According to harmonic transition-state theory on r²SCAN+rVV10//rev-vdW-DF2, the reaction Rh(cyclo[CCH2CH2CHCHCH2CH2CH])(EtCp)* → Rh(EtCp)* + cyclo[CCH2CH2CHCHCH2CH2CH]* on Rh(211) (remark: the same calculation in rev-vdW-DF2 missed its lab check on barriers; the saddle is mainly another motion than the bond's breaking; the slab's lower magnetic state isn't used) has a log10(kf/s⁻¹) at 200 °C of 10.2, a log10(kf/s⁻¹) at 300 °C of 10.6, a log10(kf/s⁻¹) at 400 °C of 10.9 and a common logarithm of the rate constant of the back reaction in s⁻¹ per site, at 300 °C and unit coverages of -3.5. At the harmonic transition-state theory on r²SCAN+rVV10//rev-vdW-DF2 level, the fragmentation of surface-bound Ir(cyclo[C(CHCH3)CHCHCHCH])(chd) into Ir(chd) and cyclo[C(CHCH3)CHCHCHCH] adsorbates on iridium (111) (chd: 1,3-cyclohexadiene) (remark: the same calculation in rev-vdW-DF2 missed its lab check on barriers) shows a log10(kf/s⁻¹) at 200 °C of 7.5, a log10(kf/s⁻¹) at 300 °C of 8.7, a log10(kf/s⁻¹) at 400 °C of 9.5 and a common logarithm of the rate constant of the back reaction in s⁻¹ per site, at 300 °C and unit coverages of 3.0. At the harmonic transition-state theory on RPBE//rev-vdW-DF2 level, the elementary step MoHF5* + * → MoF5* + H* on Mo(110) (remark: the barrier may be too low, as DFT didn't follow the whole path) shows a log10(kf/s⁻¹) at 200 °C of 8.1, a log10(kf/s⁻¹) at 300 °C of 9.0, a log10(kf/s⁻¹) at 400 °C of 9.7 and a common logarithm of the rate constant of the back reaction in s⁻¹ per site, at 300 °C and unit coverages of 0.8. According to harmonic transition-state theory on rev-vdW-DF2, the reaction CH2NCH* → CH2N* + CH* on Mo/Si-terminated tetragonal MoSi2(110) (remark: this method missed its lab check on barriers) has a log10(kf/s⁻¹) at 200 °C of 4.2, a log10(kf/s⁻¹) at 300 °C of 5.9, a log10(kf/s⁻¹) at 400 °C of 7.0 and a common logarithm of the rate constant of the back reaction in s⁻¹ per site, at 300 °C and unit coverages of -6.0. According to harmonic transition-state theory on RPBE//rev-vdW-DF2, the reaction CH3CH(CH2)NCHCNC(CH2)CH2* → CH3CH(CH)NCHCNC(CH2)CH2* + H* on Ni(111) has a log10(kf/s⁻¹) at 200 °C of 9.1, a log10(kf/s⁻¹) at 300 °C of 9.8, a log10(kf/s⁻¹) at 400 °C of 10.4 and a common logarithm of the rate constant of the back reaction in s⁻¹ per site, at 300 °C and unit coverages of 8.0. At the harmonic transition-state theory on rev-vdW-DF2 level, CH2_ad → CH_ad + H_ad on PtSi (011) (Si-terminated, axes b < a < c) (remark: this method missed its lab check on barriers) shows a log10(kf/s⁻¹) at 200 °C of -4.7, a log10(kf/s⁻¹) at 300 °C of -1.5 and a log10(kf/s⁻¹) at 400 °C of 0.7. At the harmonic transition-state theory on r²SCAN+rVV10//rev-vdW-DF2 level, the elementary step AlHI2* + * → AlHI* + I* on Al3Ta(110) with Al termination (remark: the same calculation in rev-vdW-DF2 missed its lab check on barriers) shows a log10(kf/s⁻¹) at 200 °C of 6.3, a log10(kf/s⁻¹) at 300 °C of 7.4, a log10(kf/s⁻¹) at 400 °C of 8.2, a common logarithm of the rate constant of the back reaction in s⁻¹ per site, at 300 °C and unit coverages of 12.0 and a log10 of the reactive sticking probability at 300 °C of 0.0. At the harmonic transition-state theory on optB88-vdW//rev-vdW-DF2 level, NH2(ads) → NH(ads) + H(ads) on TiN(100) with mixed N/Ti termination (remark: the same calculation in rev-vdW-DF2 missed its lab check on barriers) shows a log10(kf/s⁻¹) at 200 °C of -3.9, a log10(kf/s⁻¹) at 300 °C of -1.1, a log10(kf/s⁻¹) at 400 °C of 0.9 and a common logarithm of the rate constant of the back reaction in s⁻¹ per site, at 300 °C and unit coverages of 7.3. At the harmonic transition-state theory on RPBE//rev-vdW-DF2 level, the reaction SiH3I* → SiH2I* + H* on Si-terminated NiSi2(111) (remark: the reactant is unbound in this method, so this means little) shows a log10(kf/s⁻¹) at 200 °C of 6.6, a log10(kf/s⁻¹) at 300 °C of 7.6 and a log10(kf/s⁻¹) at 400 °C of 8.2. At the harmonic transition-state theory on RPBE//rev-vdW-DF2 level, CH3C(O)CHC(CH2)O(ads) → CH3C(O)CHCCH2(ads) + O(ads) on Al3Sc(111) with mixed Al/Sc termination shows a log10(kf/s⁻¹) at 200 °C of 5.1, a log10(kf/s⁻¹) at 300 °C of 6.3, a log10(kf/s⁻¹) at 400 °C of 7.2 and a common logarithm of the rate constant of the back reaction in s⁻¹ per site, at 300 °C and unit coverages of -5.2. At the harmonic transition-state theory on RPBE//rev-vdW-DF2 level, the elementary step RuCl4* + Zn* → RuCl3* + ZnCl* on Ru(0001) (remark: the saddle is only one stage's, and another may be higher; a lower path, on which other bonds change too, may exist; DFT didn't follow the whole path) shows a base-10 logarithm of the per-site forward rate constant in s⁻¹ at 200 °C and unit coverages of 9.8, a base-10 logarithm of the per-site forward rate constant in s⁻¹ at 300 °C and unit coverages of 10.5, a base-10 logarithm of the per-site forward rate constant in s⁻¹ at 400 °C and unit coverages of 11.0 and a common logarithm of the rate constant of the back reaction in s⁻¹ per site, at 300 °C and unit coverages of 8.3. According to harmonic transition-state theory on rev-vdW-DF2, the elementary step SiF2CH3* + * → SiFCH3* + F* on TaSi2(10-12) with Si termination (remark: this method missed its lab check on barriers; the saddle has no imaginary mode on a rigid slab) has a log10(kf/s⁻¹) at 200 °C of 10.0, a log10(kf/s⁻¹) at 300 °C of 10.6 and a log10(kf/s⁻¹) at 400 °C of 11.0. At the harmonic transition-state theory on rev-vdW-DF2 level, the reaction Al(acac)* → Al* + acac* on Al-terminated θ-CuAl2(001) precovered with 10.9 O per nm² (1.46 nm² cell, acac: acetylacetonate) (remark: this method missed its lab check on clean surfaces' barriers; the surface itself rearranges; the layer rearranges into a lower form than its reference; the layer has a lower arrangement that the search missed; the saddle has no imaginary mode on a rigid slab; counts from the reactant's rearranged layer; the top may be too high, as its layer is in a higher form than the reactant's; may include a further rebuilding of the surface; the barrier may be too low, as DFT didn't follow the whole path) shows a log10(kf/s⁻¹) at 200 °C of -10.1, a log10(kf/s⁻¹) at 300 °C of -6.1 and a log10(kf/s⁻¹) at 400 °C of -3.3. At the harmonic transition-state theory on rev-vdW-DF2 level, the elementary step SiBrCl2* + * → SiCl2* + Br* on Mo5Si3(110) with Si termination (remark: this method missed its lab check on barriers) shows a log10(kf/s⁻¹) at 200 °C of 10.5, a log10(kf/s⁻¹) at 300 °C of 10.9, a log10(kf/s⁻¹) at 400 °C of 11.1 and a common logarithm of the rate constant of the back reaction in s⁻¹ per site, at 300 °C and unit coverages of 1.9. At the harmonic transition-state theory on optB88-vdW//rev-vdW-DF2 level, the elementary step CH2CH* + * → CH2C* + H* on Pt(111) (remark: the same calculation in rev-vdW-DF2 missed its lab check on barriers) shows a log10(kf/s⁻¹) at 200 °C of 7.8, a log10(kf/s⁻¹) at 300 °C of 8.7, a log10(kf/s⁻¹) at 400 °C of 9.4 and a common logarithm of the rate constant of the back reaction in s⁻¹ per site, at 300 °C and unit coverages of 6.3. At the harmonic transition-state theory on rev-vdW-DF2 level, dissociation of adsorbed CH3CHCH2 into adsorbed CH3CCH2 and an adsorbed H atom on Al-terminated γ-TiAl(110) (remark: this method missed its lab check on barriers) shows a log10(kf/s⁻¹) at 200 °C of 7.8, a log10(kf/s⁻¹) at 300 °C of 8.3, a log10(kf/s⁻¹) at 400 °C of 8.6, a common logarithm of the rate constant of the back reaction in s⁻¹ per site, at 300 °C and unit coverages of 5.0 and a log10 of the reactive sticking probability at 300 °C of -4.3. According to harmonic transition-state theory on r²SCAN+rVV10//rev-vdW-DF2, the reaction CHNH2* → CHNH* + H* on Si-terminated Mo3Si(110) (remark: the same calculation in rev-vdW-DF2 missed its lab check on barriers) has a log10(kf/s⁻¹) at 200 °C of 1.9, a log10(kf/s⁻¹) at 300 °C of 3.9, a log10(kf/s⁻¹) at 400 °C of 5.4 and a common logarithm of the rate constant of the back reaction in s⁻¹ per site, at 300 °C and unit coverages of 5.8. According to harmonic transition-state theory on optB88-vdW//rev-vdW-DF2, conversion of the ring species cyclo[C(CCH)CCHCHCH]* to cyclo[C(CC)CCHCHCH]* with release of H* onto Al/Ni-terminated NiAl(110) (remark: the same calculation in rev-vdW-DF2 missed its lab check on barriers) has a log10(kf/s⁻¹) at 200 °C of 3.2, a log10(kf/s⁻¹) at 300 °C of 5.0, a log10(kf/s⁻¹) at 400 °C of 6.2 and a common logarithm of the rate constant of the back reaction in s⁻¹ per site, at 300 °C and unit coverages of 6.2. At the harmonic transition-state theory on r²SCAN+rVV10//rev-vdW-DF2 level, CH3CH(CH3)NC(CH2)NC(CH3)CH3(ads) → CH3CH(CH2)NC(CH2)NC(CH3)CH3(ads) + H(ads) on NiSi(111) with mixed Ni/Si termination (remark: the same calculation in rev-vdW-DF2 missed its lab check on barriers) shows a log10(kf/s⁻¹) at 200 °C of -5.0, a log10(kf/s⁻¹) at 300 °C of -1.8 and a log10(kf/s⁻¹) at 400 °C of 0.4. At the harmonic transition-state theory on r²SCAN+rVV10//rev-vdW-DF2 level, the reaction Si2H6* → 2 SiH3* on Si-terminated C54-TiSi2(111) precovered with 3.7 N(CH3)2 per nm² (simulation cell of 1.36 nm² in the surface plane) (remark: the same calculation in rev-vdW-DF2 missed its lab check on clean surfaces' barriers; an adsorbed state may be short-lived; it may split as it lands; the layer rearranges into a higher form than its reference, and a lower one may exist) shows a log10(kf/s⁻¹) at 200 °C of 3.1, a log10(kf/s⁻¹) at 300 °C of 4.4 and a log10(kf/s⁻¹) at 400 °C of 5.3. At the harmonic transition-state theory on optB88-vdW//rev-vdW-DF2 level, SiHCl_ad → SiH_ad + Cl_ad on δ-Ni2Si (100) (Ni-terminated, axes b < a < c) (remark: the same calculation in rev-vdW-DF2 missed its lab check on barriers) shows a log10(kf/s⁻¹) at 200 °C of 10.0, a log10(kf/s⁻¹) at 300 °C of 10.4, a log10(kf/s⁻¹) at 400 °C of 10.8 and a common logarithm of the rate constant of the back reaction in s⁻¹ per site, at 300 °C and unit coverages of 10.2. At the harmonic transition-state theory on rev-vdW-DF2 level, the step AlI* + H* ⟶ HI* + Al* on the mixed Al/Rh-terminated RhAl(110) slab (remark: this method missed its lab check on barriers; probably too high; only an estimate, as no saddle converged) shows a base-10 logarithm of the per-site forward rate constant in s⁻¹ at 200 °C and unit coverages of -11.1, a base-10 logarithm of the per-site forward rate constant in s⁻¹ at 300 °C and unit coverages of -6.6, a base-10 logarithm of the per-site forward rate constant in s⁻¹ at 400 °C and unit coverages of -3.5 and a common logarithm of the rate constant of the back reaction in s⁻¹ per site, at 300 °C and unit coverages of 9.1. At the harmonic transition-state theory on RPBE//rev-vdW-DF2 level, the reaction MoO(NH)Cl2* + H* → MoO(NH)Cl* + HCl* on Mo/N-terminated β-Mo2N(001) (remark: the program warned about an electronic state; only an estimate, as no saddle converged) shows a base-10 logarithm of the per-site forward rate constant in s⁻¹ at 200 °C and unit coverages of -10.1, a base-10 logarithm of the per-site forward rate constant in s⁻¹ at 300 °C and unit coverages of -5.8, a base-10 logarithm of the per-site forward rate constant in s⁻¹ at 400 °C and unit coverages of -2.9 and a common logarithm of the rate constant of the back reaction in s⁻¹ per site, at 300 °C and unit coverages of 11.0. At the harmonic transition-state theory on optB88-vdW//rev-vdW-DF2 level, F* + NH3* → HF* + NH2* on Ru/Si-terminated CsCl-type RuSi(110) (remark: the same calculation in rev-vdW-DF2 missed its lab check on barriers) shows a base-10 logarithm of the per-site forward rate constant in s⁻¹ at 200 °C and unit coverages of -2.6, a base-10 logarithm of the per-site forward rate constant in s⁻¹ at 300 °C and unit coverages of 0.1, a base-10 logarithm of the per-site forward rate constant in s⁻¹ at 400 °C and unit coverages of 1.9 and a common logarithm of the rate constant of the back reaction in s⁻¹ per site, at 300 °C and unit coverages of 11.0.